Computed values

Task: estimate the HSEsol result for a 2D sheet of LaHBr2 (P6_3/mmc) (3L).
Answer: ionization potential 7.77 eV

Q: What does HSE06 give for the (101) surface of Ti2TaNi2Al5 (P4/mbm) (3.6 Å thick film)?
A: The ionization potential is 4.06 eV.

Q: What does HSEsol give for the (010) surface of Ga2S2Te (Cc) (13.9 Å thick film)?
A: The ionization potential is 6.10 eV.

Q: What does GGA-PBEsol give for the (100) surface of Cd3S2Te (Imm2) (6.4 Å film)?
A: The ionization potential is 5.64 eV.

Q: What does r²SCAN give for a (10-10) thin film of MgCd3Zn2S6 (~12 Å slab cut parallel to {11-20} of the hexagonal parent structure, with Se occupying the outermost S sites)?
A: The ionization potential is 6.38 eV.

Task: estimate the r2SCAN+D3(BJ)-ATM result for the (001) surface of CdSnO2 (P2_1/m) (15.3 Å thick film).
Answer: ionization potential 5.32 eV

Task: estimate the r2SCAN+rVV10 result for the (10-11) surface of Zr2N2Se (P6_3/mmc) (12.2 Å thick film).
Answer: ionization potential 5.78 eV

Task: estimate the rVV10 result for a 2D sheet of Zr2TiS6 (C2/m) (2L).
Answer: ionization potential 6.39 eV